Simulation summary

| Crystal | Symmetry | Case | Method | Remark | ⟨τph-def⁻¹⟩ at 1.5 THz [ns⁻¹] | ⟨τph-def⁻¹⟩ at 2 THz [ns⁻¹] | ⟨τph-def⁻¹⟩ at 3 THz [ns⁻¹] | ⟨τph-def⁻¹⟩ at 4 THz [ns⁻¹] | ⟨τph-def⁻¹⟩ at 6 THz [ns⁻¹] | ⟨τph-def⁻¹⟩ at 8 THz [ns⁻¹] |
|---|---|---|---|---|---|---|---|---|---|---|
| alpha-gallium sesquioxide | R-3c, rhombohedral | B_{Ga}, 1×10²⁰ cm⁻³ defects in the +4 charge state, B displaced from the lattice site on relaxation, without phonon–carrier scattering | r²SCAN + T-matrix and Boltzmann transport | this method missed its lab check on dopants that give free carriers; the defect's scattering is probably a little low; rough, as an atom is too loosely held to be harmonic | 300 | 230 | 200 | 170 | 190 | 200 |